First-principles data

NiScF6 (space group R-3)
functional: r2SCAN+U
magnetization M: 0.00 μB/atom

Na₂RuO₄ (sodium ruthenium oxide) (space group P2₁/c)
functional: r2SCAN
number of electrons in occupied 4d states per Ru atom: 5.4
occupied Ru 4d band centre relative to the VBM: -5.10 eV
number of electrons in occupied 2p states per O atom: 4.9
occupied O 2p band centre relative to the VBM: -3.16 eV

intermetallic La₃RuPt₂ (space group P4/mmm)
functional: r2SCAN
interband contribution to ε_2 at 3 eV: 14
interband contribution to ε_2 at 5 eV: 9.8

intermetallic Ti₃Ta₃Pt₂ (space group R32)
functional: r2SCAN
mean atomic volume: 16.4 Å³/atom

CsKMn₂Cl₆ (cesium potassium manganese chloride) (space group C2/c)
functional: HSE06
theoretical electronic band gap: 5.61 eV

AmCm₃V₄O₁₆ (space group C222)
functional: HSE06
theoretical electronic band gap: 3.10 eV

YSc2ZrN4 (space group P2/m)
functional: r2SCAN
reflectivity (450 nm): 23 %
reflectivity (550 nm): 12 %
reflectivity (633 nm): 3 %
reflectivity (650 nm): 2 %

Be2 H1 P1 (space group Pm)
functional: r2SCAN
Pugh's ductility index (B/G): 1.28
longitudinal elastic wave velocity (v_l): 9.14 km s⁻¹
transverse acoustic velocity: 5.65 km s⁻¹
v_m: 6.23 km s⁻¹
Debye temperature: 833 K
minimum lattice thermal conductivity: 2.3 W m-1 K-1

F6 O1 Zn4 (space group P4₂/nmc)
functional: r2SCAN
nearest-neighbour Zn–F distance: 1.93 angstrom
nearest-neighbour Zn–O distance: 1.95 angstrom

AgZnF₆ (silver zinc fluoride) (space group P3̄1c)
functional: r2SCAN
formation energy from the elements: -1.56 eV per atom

NpCl₃ (neptunium trichloride) (space group P6₃/m)
functional: r2SCAN+rVV10 shifted to the HSE06 gap
energy at which direct absorption first reaches 1 per micrometre: 3.77 eV
theoretical blueshift of the absorption onset from the bandgap: 0.03 eV
energy at which direct absorption first reaches 10 per micrometre: 5.51 eV
589 nm absorption coefficient due to k-conserving transitions: 0.00 per μm
ideal solar cell efficiency for a 0.5 μm thick absorber with direct absorption only: 0.3 %

Lu₃U₂O₁₀ (lutetium uranium oxide) (space group C2/m)
functional: r2SCAN+U
number of electrons in occupied 5d states per Lu atom: 1.1
occupied Lu 5d band centre relative to the VBM: -4.28 eV
number of electrons in occupied 4f states per Lu atom: 14
occupied Lu 4f band centre relative to the VBM: -3.12 eV
number of electrons in occupied 6d states per U atom: 1.5
occupied U 6d band centre relative to the VBM: -5.07 eV

LaAu4 (space group I4/mmm)
functional: r2SCAN
ħω_p: 5.32 eV
root mean square (RMS) electron velocity on the Fermi surface: 9.08 ×10⁵ m/s
ρ_0λ product: 16.0 ×10⁻¹⁶ Ω m²
smallest intraband plasma frequency: 4.66 eV
ω_p,max: 5.62 eV
resistivity–mean free path product along the best axis: 14.5 ×10⁻¹⁶ Ω m²

Ga1 S5 Sb1 Sr2 (space group Cmc2₁)
functional: r2SCAN shifted to the HSE06 gap
n(0): 2.56
high-frequency dielectric constant: 6.53
refractive index at 589 nm: 2.78
Δn(λ → ∞): 0.173
optical anisotropy Δn (589 nm): 0.232
energy at which direct absorption first reaches 1 per micrometre: 2.45 eV

Mg₄MnSe₅ (magnesium manganese selenide) (space group Cm)
functional: r2SCAN+rVV10
number of electrons in occupied 3d states per Mn atom: 5.3
occupied Mn 3d band centre relative to the VBM: -2.13 eV
number of electrons in occupied 4p states per Se atom: 5.4
occupied Se 4p band centre relative to the VBM: -1.89 eV

Mg(BC₄N₄)₂·2H₂O (space group I4̄2d)
functional: r2SCAN+rVV10 shifted to the HSE06 gap
energy at which direct absorption first reaches 1 per micrometre: 7.35 eV
theoretical blueshift of the absorption onset from the bandgap: 0.05 eV
energy at which direct absorption first reaches 10 per micrometre: 8.24 eV
589 nm absorption coefficient due to k-conserving transitions: 0.00 per μm
ideal solar cell efficiency for a 0.5 μm thick absorber with direct absorption only: 0.0 %

Bi2CoPd3O8 (space group P-1)
functional: r2SCAN+U
DOS at E_F with SOC: 0.21 per eV per atom

Fe1 Li4 O9 P2 (space group C2/m)
functional: r2SCAN+U
EFG V_zz (Fe): 1.27 ×10²¹ V/m²
electric field gradient asymmetry η at the iron nucleus: 0.51

CsScPuBr₆ (cesium scandium plutonium bromide) (space group P312)
functional: r2SCAN+U
theoretical electronic band gap: 0.40 eV

intermetallic LaCu₄In (space group F4̄3m)
functional: r2SCAN
effective mass of electrons: 0.71 m₀

Na2BeCl4 (space group Pnma)
functional: r2SCAN
formation energy from the elements: -1.93 eV per atom
measured: Na2BeCl4 (phase not stated): formation enthalpy = -1324.2 kJ/mol, or -1.9606 eV/atom (298 K)

CsCr₃Te₅ (cesium chromium telluride) (space group C2/m)
functional: r2SCAN+rVV10
theoretical electronic band gap: 0.00 eV

Sc3Ru4Al (space group Pmmm)
functional: r2SCAN
product of resistivity and electron mean free path along the least favourable axis: 11.4 ×10⁻¹⁶ Ω m²

TlCuHgCl₅ (thallium copper mercury chloride) (space group C2/c)
functional: r2SCAN+U+rVV10
size of the spin moment per copper atom with spin-orbit interaction included: 0.58 μB